Calculated properties

With r2SCAN, we obtain for tetragonal AlMgPd2 (space group P4/mmm) a shear modulus of 44.2 GPa, a Young's modulus of 119 GPa, a Poisson ratio of 0.34, a density of 7.31 g/cm³, a hydrostatic bulk modulus of 125 GPa and a universal anisotropy index of 2.4.